{"formula": "zero-bias junction of w-Al0.67Sc0.33N(0001) with Ti-terminated TiN(111) on both sides", "case": "thickness 8 cation planes, minority-cation zigzag chains, B1 TiN at the film's in-plane lattice, abrupt single-domain model, top electrode's interfacial metal atoms all swapped for Ta, P pointing down, away from the top interface", "xc": "LDA on r2SCAN+rVV10 geometries", "remark": "not checked against measurements; the electrode is strained by up to 5.6%; an electrode reconstructed", "change in the top-interface n-type Schottky barrier height relative to the unmodified interface [eV]": -0.05}
{"formula": "wurtzite Al0.67Sc0.33N(0001) thin-film capacitor with its top and bottom Mo(110) electrodes shorted together", "case": "8 cation planes thick, ordered alloy with zigzag chains of the rarer cation, bcc Mo strained to fit the film, abrupt single-domain model, with Pt in place of the metal of the electrode's first plane at its top interface, polarized away from the top interface", "xc": "PBEsol on r2SCAN+rVV10 geometries", "remark": "not checked against measurements; an electrode reconstructed", "change in the top-interface n-type Schottky barrier height relative to the unmodified interface [eV]": 0.72}
{"formula": "a shorted capacitor of polar (Pca21) Hf0.5Zr0.5O2 (001) between W(110) electrodes", "case": "8 cation planes thick, ordered alloy, bcc W strained to fit the film, abrupt single-domain model, polarization counted from cubic fluorite, with Ti in place of the metal of the electrode's first plane at its top interface, polarized toward the top interface", "xc": "LDA on r2SCAN+rVV10 geometries", "remark": "not checked against measurements; a band edge is near the Fermi level in r2SCAN+rVV10, so carriers may spill into the film; electrons in the film probably pin an interface's barrier", "change in the top-interface n-type Schottky barrier height relative to the unmodified interface [eV]": -1.45}
{"formula": "short-circuited TiN(111)/Pca2_1-Hf0.5Zr0.5O2(001)/TiN(111) heterostructure with each electrode terminated by its Ti plane", "case": "thickness 8 cation planes, ordered alloy, rock-salt TiN strained to the film's in-plane lattice, abrupt single-domain, P relative to the cubic fluorite reference, Ru in place of the metal of the top interface's first electrode plane, P oriented away from the top interface", "xc": "LDA on r2SCAN+rVV10 geometries", "remark": "not checked against measurements; the film became distorted at an interface; the reference film became distorted at an interface", "change in the top-interface n-type Schottky barrier height relative to the unmodified interface [eV]": 0.35}